{"compound": "CsKAg2ZrS4", "space_group": "P2", "method": "r²SCAN", "mean distance from K to its 18 nearest neighbours [Å]": 3.920, "mean distance from Cs to its 18 nearest neighbours [Å]": 3.956}